formula	system	method	remark	O-H bond length (charge state +2) [Å]	harmonic O-H stretch wavenumber (charge state +2) [cm-1]	harmonic O-D stretch wavenumber (charge state +2) [cm-1]	anharmonic O-D stretch wavenumber (charge state +2) [cm-1]
tin substituting for gallium together with added hydrogen near the amorphous SiO2/amorphous InGaZnO4 interface	within non-crystalline InGaZnO4, 2.6 Å from interface no. 1	r²SCAN	one site in one model; this method missed its lab check	1.015	2761	2010	1723